Calculated properties

Task: estimate the HSE06-D3(BJ)//r2SCAN+rVV10 result for the reaction Ge-H* + Ti(NMe2)4 → Ge-Ti(NMe2)3* + HNMe2 (ligand exchange on a hydrogen-ended surface) on Ge(100)-(2×1) with H-Ge-Ge-H surface dimers (1.28 nm² surface cell) (remark: not checked against measurements).
Answer: binding energy before reaction (negative if bound) -0.80 eV, energy change on going from the separated reactants to the separated products -0.73 eV, product-complex energy relative to the separated reactants (products adsorbed, not yet desorbed) -0.89 eV and desorption energy of the gaseous product 0.17 eV

Task: estimate the r2SCAN result for an O atom (bonded to 1 In, 1 Ga and 1 Zn; 2.76 Å from the defect) at an O vacancy (charge +2; the missing O was bonded to 1 In, 1 Ga and 1 Zn; nearest metals Ga at 1.9 Å, Zn at 2.0 Å, In at 2.6 Å, Ga at 3.3 Å and Ga at 3.3 Å) in amorphous oxide with a metal composition of In:Ga:Zn = 2:1:2 (remark: not checked against measurements; a learned potential made the glass; includes a lasting rearrangement of the glass; without the cell's charged background, about 0.2 eV higher per unit of positive charge; with the core hole its sign may differ).
Answer: initial-state O 1s core-level binding energy shift relative to the O average in the defect-free film 0.31 eV and O 1s binding energy shift in the initial-state approximation, relative to the same atom without the defect 0.11 eV

Q: What does RPBE//rev-vdW-DF2 give for NH₂NH on ethylbenzene-modified Mo(321) (1.2 ethylbenzene molecules nm⁻²) (1.67 nm² cell, PhEt: ethylbenzene) (remark: the same calculation in rev-vdW-DF2 missed its lab check on clean surfaces)?
A: The formation energy with NH₃(g) and H₂(g) as reference states is 0.73 eV.

Task: estimate the r2SCAN result for a free-standing (100) slab, 1.1 nm thick, of TaN in Fm3̄m (at 300 K, for charge transport in the [011] direction in a slab of 5 atomic planes) (remark: not checked against measurements).
Answer: ballistic electrical conductance per unit transverse length 17.1 G₀/nm, ballistic Landauer conductance per cross-sectional area G/A 1.21 ×10¹⁵ S/m², (G_bal/A)/(G_bal/A)_bulk 0.732 and electrical conductivity normalized to the bulk value for the same constant relaxation time 0.534

Q: What does HSE06 give for near-interface V_Al, Si₃N₄ on the polar faces of Al₀.₂₅Ga₀.₇₅N (3.9 Å deep in Al₀.₂₅Ga₀.₇₅N from interface 2, the N-polar (0001̄) face of Al₀.₂₅Ga₀.₇₅N in contact with Si₃N₄, 4-fold N coordinated) (remark: one site in one model; a metastable level; the defect moves or rebonds away from this site; this method missed its lab check)?
A: The ε(+2/+1) − E_VBM, a-Si₃N₄ is 0.52 eV and the (+2/+1) charge transition level below the CBM of amorphous Si₃N₄ is 3.92 eV.

Task: estimate the rev-vdW-DF2 with HSE06 band edges result for a nickel interstitial (Niᵢ) in Si₂CN₄ in Aea2 (each chemical potential set to the energy per atom of the pure element) (remark: a lower state may be missing; not checked against measurements).
Answer: defect formation energy E^f for a mid-gap Fermi level 2.20 eV and most stable charge state with the Fermi level at midgap 0.00 e

Q: What does PBEsol at r2SCAN's lattice give for the silicon-carbon pair (Si_C–Cᵢ) in diamond (C) (charge +1, C1 but nearly Cs symmetry, local vibrational mode: the 3rd highest of 3, mostly of atoms other than the defect's C)?
A: The wave number within the harmonic approximation is 1448 cm⁻¹.

Task: estimate the r2SCAN+rVV10 result for wurtzite-structure AlN containing 8.33 at.% lithium and 16.7 at.% titanium relative to total cations (unstressed, one Al₃₆Ti₈Li₄N₄₈ SQS, +P to −P along the lowest unconstrained path located, 48 f.u. switched).
Answer: average volume per cation in the transition-state structure 21.74 Å³, c/a ratio in the transition-state geometry 1.577 and computed bandgap energy (at the transition state) 1.36 eV

Q: What does detailed balance with unit sticking on rev-vdW-DF2 give for SiI3N(CH3)2 adsorbed on Si/Ti-terminated Ti5Si3(0001) (remark: this method missed its lab check on binding energies; the program warned about an electronic state)?
A: The log10 of the desorption rate constant in s⁻¹ at 200 °C is -1.1, the log10 of the desorption rate constant in s⁻¹ at 300 °C is 2.4 and the log10 of the desorption rate constant in s⁻¹ at 400 °C is 4.9.

Task: estimate the PBE0-D3(BJ)/SMD//B3LYP-D4 result for Si–O bond cleavage in Si(OH)₃-OSiH₃ (a cluster model of SiO₂) by H₃PO₄ in aqueous solution (with 2 extra explicit water molecules and 1 M etchant, via an associative route) (remark: this method missed its lab check; the change with temperature is unreliable).
Answer: log10 of the Eyring rate constant per bond (s⁻¹) at 80 °C and 1 M etchant 1.9 and log10 of the Eyring rate constant per bond (s⁻¹) at 160 °C and 1 M etchant 2.0

Q: What does HISS give for Zn_Si near the a-SiO₂/a-InGaZnO₄ interface (interface 2, depth 5.7 Å into a-SiO₂, 4 oxygen neighbors) (remark: one site in one model; includes a wider rearrangement of the stack; involves a charge at which the stack's own anions bond to each other; the same calculation in HSE06 missed its lab check)?
A: The ε(0/-2) − E_VBM, a-InGaZnO₄ is 2.56 eV.

Q: What does HSE06 give for Br migration by the interstitial mechanism in CuAu-I ordered InGaAs2 in P-4m2 (an ordered alloy, path: the lowest for long-range travel within one plane, charge +1) (remark: not checked against measurements)?
A: The migration energy is 1.22 eV.

Task: estimate the harmonic transition-state theory on optB88-vdW//rev-vdW-DF2 result for the reaction Ir(EtCp)(cod)* + O* → Ir(cyclo[CCH2CH2CHCHCH2CH2CH])(EtCp)* + OH* on Ir(211) (cod: 1,5-cyclooctadiene) (remark: the same calculation in rev-vdW-DF2 missed its lab check on barriers; an adsorbate's ring lies on the surface, and has nearly left its metal; the barrier may be far too high, as the path may not begin at the reactant's lowest pose).
Answer: log10 of the forward rate constant in s⁻¹ at 200 °C, per site at unit coverages 3.0, log10 of the forward rate constant in s⁻¹ at 300 °C, per site at unit coverages 4.7, log10 of the forward rate constant in s⁻¹ at 400 °C, per site at unit coverages 5.9 and log10 of the reverse rate coefficient in s⁻¹ per surface site at 300 °C, for unit coverages of the reacting species -6.4

Task: estimate the r2SCAN+rVV10 result for bare GaAs(110) following bromine adsorption, 4.4 × 10¹⁴ cm⁻² Br added (1.35 nm² surface cell) (remark: a rebuilt layer, which a real surface needn't reach; from a provisional projection).
Answer: arithmetic mean of the Br-Ga ICOHP over added Br atoms bonded to 1 Ga -5.91 eV and ⟨ICOBI⟩(Br–Ga), added Br, CN_Ga = 1 0.89

Task: estimate the PBEsol on HSE06 geometries result for B on Al's site next to Y on Al's site in wurtzite AlN in P63mc (charge -1, spin 1/2, about Cs symmetry, nucleus: Al with 4 N at 1.85 to 1.90 Å, 4.6 Å from the atom with the most spin).
Answer: ²⁷Al nuclear quadrupole coupling constant (NQCC) 2.33 MHz and ∫(ρ↑ − ρ↓) dV over the atom's Voronoi cell 0.008 electrons

Task: estimate the LAK on r2SCAN geometries result for an O atom (bonded to 3 Ga; to 2 Ga without the defect; 3.94 Å from the defect) at interstitial H (charge +1; as a hydroxyl; nearest metals Ga at 2.3 Å, Ga at 2.5 Å, Ga at 2.6 Å, Ga at 3.0 Å and Ga at 3.2 Å) in amorphous InGaO_x (In/Ga = 1/5) (remark: such values missed their lab check; a learned potential made the glass).
Answer: ¹⁷O quadrupolar coupling constant C_Q 5.29 MHz